With DFT-r2SCAN, we obtain for BeBaSi₂O₆ (P2₁/c, #14) a heat of formation of -3.11 eV/atom.
With DFT-PBE, we obtain for VTlCl₃ (P6₃/mmc, #194) a mean atomic volume of 25.9 Å³/atom.
Calculations on barium fluoride (P6̄2m, #189) with DFT-r2SCAN yield a magnetization M of 0.00 μB/atom.
With DFT-r2SCAN, we obtain for Pt₂CaGe₂ (I4/mmm, #139) a magnetization M of 0.00 μB/atom.
With DFT-r2SCAN, we obtain for Fe₂CaAsP (P4/mmm, #123) a magnetization M of 0.00 μB/atom.
With r2SCAN+U fit to orders, Monte Carlo, we obtain for MoCrO₄ (Cmmm, #65) (transition: Curie) a T_C (energy-mapping method) of 209 K.
Calculations on GaNb₂N (P6₃/mmc, #194) with DFT-r2SCAN yield a mean atomic volume of 13.8 Å³/atom.
With r2SCAN+rVV10, we obtain for Rb4BiBr3 (I41/acd) a density of 3.99 g/cc, a formation energy with respect to competing phases of 28 meV atom⁻¹ and a cohesive energy (E_coh) of 2.87 eV/atom.